Computed values

Q: What does r2SCAN+D3(BJ)+SOC give for Sr2AlNbO6 (Fm-3m) (+4.5% uniaxial strain along [111])?
A: The cell volume per atom is 12.0 A^3/atom.

Q: What does optB88-vdW give for Hg₂Cd₂SeS₂Te (Pm) (remark: without LO-TO splitting)?
A: The top zone-centre optical mode is 248 cm-1.

Task: estimate the PBEsol result for Ni₂W (Immm).
Answer: polycrystalline shear wave velocity 2.885 km s⁻¹ and θD^el 419.9 K

Q: What does MS1 give for Cd₃MgS₄ (R3m)?
A: The cell volume per atom is 25.0 A^3/atom.

Task: estimate the HSE06 result for CsRb2Br3F6 (C2/m).
Answer: formation energy -1.82 eV atom⁻¹

Task: estimate the PET-OMat-S (machine-learned potential) result for FeRuSc₂ (P4/mmm).
Answer: bulk modulus 64 GPa

Task: estimate the SevenNet-l3i5 (machine-learned potential) result for CaSrBa₂S₄ (Cmmm).
Answer: polycrystalline shear wave velocity 2.509 km s⁻¹ and θD^el 267.7 K

Q: What does r2SCAN give for Mg2Sn2Se3Te (Cm) (-2% biaxial strain in the (100) plane)?
A: The a-axis length is 13.93 Å, the unit-cell edge length b is 4.054 Å, the lattice constant c is 7.242 Å, the ρ_calc is 5.361 g cm⁻³, the average distance from each atom to its closest neighbor is 2.814 Å and the minimum first-shell coordination distance d_min of Sn is 2.908 Å.

In experiments on BeO (P63mc), the thermal conductivity is 2.5 W/(cm K), or 250 W/(m K) (approximate).
Q: What does r2SCAN give for BeO (Pm-3n)?
A: The lowest zone-centre optic mode frequency (negative when imaginary) is 334.7 cm-1, the mean κ_lat (T = 300 K) is 62.53 W/(m·K) and the orientation-averaged phonon thermal conductivity at 300 K for isotopically pure material is 62.66 W/(m·K).

Q: What does r2SCAN give for MoTiTa₂P₄ (Pmm2)?
A: The theoretical energy band gap is 0.00 eV.

Task: estimate the HSE12s result for Ag₂Cu₂Rh (C2/m).
Answer: theoretical energy band gap 0.00 eV

Q: What does PBEsol give for Mg2YZn3 (P4/mmm)?
A: The lowest zone-centre optic mode frequency (negative when imaginary) is 90.94 cm-1.